DFT results

Compound, Functional, Remark, Result
HfO2 with an Al3Mg overlayer, r²SCAN, a learned potential made the glass; this method failed a lab check: effective work function on HfO₂, "Φ_m,eff 3.390 eV"
ZrO2 with a Pb3Ba overlayer, r²SCAN, a learned potential made the glass; this method failed a lab check: effective work function on HfO₂, "Φ_m,eff 3.635 eV"
HfO2 with a Ca3Co overlayer, r²SCAN, a learned potential made the glass; this method failed a lab check: effective work function on HfO₂, "Φ_m,eff 3.303 eV"
crystalline MoTiC2 on amorphous HfSiO4, r²SCAN, a learned potential made the glass; this method failed its lab check, "Φ_m,eff 4.619 eV"
Al2O3 with a crystalline Pt3Sc overlayer, r²SCAN, a learned potential made the glass; this method failed its lab check, "Φ_m,eff 4.882 eV"
largely disordered Sr3Rh on amorphous ZrO2, r²SCAN, a learned potential made the glass; this method failed its lab check, "Φ_m,eff 3.404 eV"
Al2O3 with a crystalline Ti3ZrC4 overlayer, r²SCAN, a learned potential made the glass; this method failed its lab check, "Φ_m,eff 4.697 eV"
"HfSiO4 with a crystalline Hf3ZrN4 overlayer, with 7 interfacial O atoms per nm²", r²SCAN, a learned potential made the glass; this method failed its lab check, "Φ_m,eff 4.434 eV"
HfO2 with a Pd3Rh overlayer, r²SCAN, a learned potential made the glass; this method failed a lab check: effective work function on HfO₂, "Φ_m,eff 4.948 eV"
Al2O3 with a crystalline Ru3Re overlayer, r²SCAN, a learned potential made the glass; this method failed its lab check, "Φ_m,eff 4.790 eV"
Al2O3 with a V3Ti overlayer, r²SCAN, a learned potential made the glass; this method failed a lab check: effective work function on HfO₂, "Φ_m,eff 3.800 eV"
Nb3Sc on amorphous SiO2, r²SCAN, a learned potential made the glass, "Φ_m,eff 3.572 eV; Φ_m,vac (separated metal slab) 3.206 eV"
"ZrO2 with a crystalline Mo3AlC4 overlayer, with 4.5 interfacial O atoms per nm²", r²SCAN, a learned potential made the glass; this method failed its lab check, "Φ_m,eff 4.113 eV"
ZrO2 with a Sn3Pt overlayer, r²SCAN, a learned potential made the glass; this method failed a lab check: effective work function on HfO₂, "Φ_m,eff 4.256 eV"
Al2O3 with a Ti3Pt overlayer, r²SCAN, a learned potential made the glass; this method failed a lab check: effective work function on HfO₂, "Φ_m,eff 3.804 eV"
Al2O3 with a Hf3Re overlayer, r²SCAN, a learned potential made the glass; this method failed a lab check: effective work function on HfO₂, "Φ_m,eff 3.645 eV"
HfO2 with a CoNb overlayer, r²SCAN, a learned potential made the glass; this method failed a lab check: effective work function on HfO₂, "Φ_m,eff 3.805 eV"
Al2O3 with a Bi3Ta overlayer, r²SCAN, a learned potential made the glass; this method failed a lab check: effective work function on HfO₂, "Φ_m,eff 4.497 eV"
"HfO2 with a crystalline Ti3Cd overlayer, with 4.5 interfacial O atoms per nm²", r²SCAN, a learned potential made the glass; this method failed its lab check, "Φ_m,eff 3.633 eV"
HfSiO4 with a crystalline Ti3ScN4 overlayer, r²SCAN, a learned potential made the glass; this method failed its lab check, "Φ_m,eff 3.911 eV"
"HfSiO4 with a crystalline MoZrC2 overlayer, with 2 interfacial O atoms per nm²", r²SCAN, a learned potential made the glass; this method failed its lab check, "Φ_m,eff 4.060 eV"
HfSiO4 with an IrTi overlayer, r²SCAN, a learned potential made the glass; this method failed a lab check: effective work function on HfO₂, "Φ_m,eff 4.150 eV"
Al2O3 with a Nb3Ti overlayer, r²SCAN, a learned potential made the glass; this method failed a lab check: effective work function on HfO₂, "Φ_m,eff 3.815 eV"
crystalline Nb3TiN4 on amorphous ZrO2 with 4.5 O/nm² between them, r²SCAN, a learned potential made the glass; this method failed its lab check, "Φ_m,eff 4.689 eV"